Simulation summary

Within PBEsol, LaYV$_2$O$_8$ (I$\bar{4}$m2) is found to have a mixing energy relative to YVO$_4$ and LaVO$_4$ in the I41/amd structure of 17.05 meV/atom.